Simulation summary

Formula, System, Theory, Effective coordination number of oxygen, Average bond length lav of O [Å]
antipolar orthorhombic (Pbca) HfO2 with Sc on 9.38% of the cation sites and P on 9.38% of the cation sites, "stress-free, one quasi-random Hf26Sc3P3O64 cell", r2SCAN+rVV10, 2.9, 2.009
m-phase Hf₀.₂₅Zr₀.₇₅O₂ (P21/c) with a titanium content of 3.12% of all cations, "σ = 0, single SQS configuration, Zr₂₄Hf₇TiO₆₄", r2SCAN+rVV10, 3.4, 2.134